First-principles data

Within BLYP, BiNbO4 (Pnna) (remark: of the electrons alone, at long wavelengths) is found to have a n of 2.38 and a Δn of 0.0939.

Rh (Fm-3m) was studied in vdW-DF-cx, where its cell parameter a equals 3.788 Å. Experiment gives it a = 3.8 Å (fcc, 298 K).

Zn2SiO4 (R-3) was studied in r²SCAN, where its cohesive energy per atom equals 4.95 eV/atom.

Within r2SCAN+rVV10, corrected for spin-orbit coupling, alpha-Bi2O2(SeO3) (Aem2) is found to have a computed minimum direct energy gap of 3.03 eV.